DFT results

Crystal & Space group & Case & experimental value & Functional & Remark & Result \\
\hline
CuAl & Pm-3m & (001) in-plane biaxial strain of +0.8% & - & DFT (PBEsol) & doubtful: the k-mesh, or the interpolation on it, may be too coarse & energy relative to the unstrained cell -1.614 meV/atom; mean in-plane stress, positive in tension -2.372 GPa \\
InGaAlN3 & P3m1 & (11-20) in-plane biaxial strain of -1% & - & r2SCAN meta-GGA & without LO-TO splitting & top optical phonon 780 cm⁻¹ \\
GaAlAsSb & Pmm2 & at a pressure of 1.5 GPa & - & DFT (PBEsol) & - & lowest optical phonon at the zone centre (negative if imaginary) 58.01 cm⁻¹; mean lattice thermal conductivity at 300 K 28.44 W/(m K); mean lattice thermal conductivity at 300 K with a single isotope of each element 28.87 W/(m K) \\
GdCo2IrPt2 & Imma & - & - & HISS & - & calculated band gap 0.00 eV \\
As2Se3 & P-3m1 & +1.6% biaxial strain in the (0001) plane & - & rev-vdW-DF2 & - & lowest optical phonon at the zone centre (negative if imaginary) 54.35 cm⁻¹ \\
CaCuPN & P4/nmm & - & - & MACE-MPA-0 (machine-learned potential) & - & volume 14.5 Å³ per atom \\
Ca2Mn4N2AsP & Amm2 & - & - & AM05 & not the ground state & density of states within about 0.4 eV of the Fermi level 0.692 states/eV per atom; spin polarisation near the Fermi level -19.28 %; largest spin moment on one atom 1.210 μB \\
PtZn2Al & Pmmn & - & - & optB86b-vdW & - & energy of formation -0.46 eV per atom \\
Zr2V2SnGe & Imma & - & - & HSE12s & - & density of states within about 0.4 eV of the Fermi level 0.374 states/eV per atom; energy of mixing from ZrVSn and ZrVGe in the P4/nmm structure 25.77 meV/atom \\
WRhCu4 & F-43m & - & - & HSE06 hybrid DFT & - & energy of formation 0.22 eV per atom \\
InGa5P3Sb3 & P3m1 & (11-20) in-plane biaxial strain of -1% & - & DFT (PBEsol) & - & energy relative to the unstrained cell 1.678 meV/atom; mean in-plane stress, positive in tension -1.024 GPa \\
BaMn2Sn2 & I4/mmm & - & - & DFT (PBEsol) & - & lattice constant a 4.605 Å; lattice constant c 11.50 Å; density 6.601 g/cm³; mean distance to the nearest neighbour 2.862 Å \\
SnHgS2 & P-3m1 & - & - & rSCAN & - & mean electron mass 0.33 electron masses \\
CaSnSeO6 & P312 & - & - & DFT (PBEsol) & - & volume 12.6 Å³ per atom \\
MgCdGe2As4 & I-4 & [100] axis strained uniaxially by +1% & - & HSE06 hybrid DFT & without LO-TO splitting & top optical phonon 293 cm⁻¹ \\
ordered Ta0.5Nb1.5Ni & Fmm2 & - & - & DFT (PBEsol) & - & bulk modulus 215 GPa \\
Hg3ZnSTe3 & R3m & (11-20) in-plane biaxial strain of -1.2% & - & DFT-LDA & doubtful: the gap is so narrow that the bands may be crossed or inverted & calculated band gap 0.05 eV \\
NbAl & Fd-3m & in the unit cell of WAl & - & vdW-DF2 & without LO-TO splitting & top optical phonon 327 cm⁻¹ \\
Sc2S3 & C2/m & - & - & GAM & - & volume 21.9 Å³ per atom \\
BaIrRh & Imma & - & - & MS-B86bl & - & energy of formation 0.00 eV per atom \\
Fe3Al & Fm-3m & +1.2% biaxial strain in the (111) plane & unstrained Fe3Al (D03, Fm-3m): ordered moment 2.14 μB (for Fe, the other Fe site, not Fe1) & LAK & - & density of states within about 0.2 eV of the Fermi level 0.804 states/eV per atom; mean Fermi velocity 3.287 10⁵ m/s; spin polarisation near the Fermi level -63.56 %; largest spin moment on one atom 2.912 μB; energy relative to the unstrained cell 2.490 meV/atom; mean in-plane stress, positive in tension 3.066 GPa \\
RbTaF6 (rubidium hexafluorotantalate(V)) & Fm-3m & - & - & r2SCAN meta-GGA & - & lattice constant a 9.438 Å; density 3.006 g/cm³; mean distance to the nearest neighbour 2.020 Å \\
Al5N3P2 & R-3m & - & - & PET-OMAD-S (machine-learned potential) & without LO-TO splitting & top optical phonon 687 cm⁻¹ \\
B7P2Bi3Sb2 & R3m & at a pressure of 7.5 GPa & - & r2SCAN meta-GGA & - & volume 16.2 Å³ per atom \\
GePb3C3Sn & Cm & - & - & PET-OMat-S (machine-learned potential) & - & shear modulus (Hill average) 42.57 GPa; Young's modulus (Hill average) 106.2 GPa; highest zone-centre vibration of the computed cell 512.8 cm⁻¹; Poisson's ratio (Hill average) 0.247; longitudinal speed of sound in a polycrystal 3.924 km/s; transverse speed of sound in a polycrystal 2.276 km/s \\
antiperovskite Sc3InN & Pm-3m & - & - & DFT-LDA & - & density of states within about 0.4 eV of the Fermi level 0.444 states/eV per atom \\
GaSBr & C2/m & - & - & rVV10 & without LO-TO splitting & top optical phonon 339 cm⁻¹ \\
CaMg5Sb4 & P-3m1 & - & - & mBEEF & - & energy of formation -0.58 eV per atom \\
LiGaSeS & I212121 & - & - & HSE06 hybrid DFT & - & lowest optical phonon at the zone centre (negative if imaginary) 91.52 cm⁻¹ \\
Hf2TiSe6 & C2/m & - & - & rVV10 & - & bulk modulus 36 GPa \\
AgRhO2 & P63/mmc & - & - & HSE06 hybrid DFT & - & calculated smallest direct gap 2.504 eV \\
Be2Nb & P6/mmm & - & - & HISS & - & elastic constant C13 126.5 GPa; elastic constant C33 335.3 GPa; elastic constant C44 205.2 GPa; Poisson's ratio (Hill average) 0.155; longitudinal speed of sound in a polycrystal 8.457 km/s; transverse speed of sound in a polycrystal 5.405 km/s \\